DFT results

compound	space group	theory	calculated band gap [eV]
AgRhSe2	R-3m	HSE06 hybrid DFT	0.4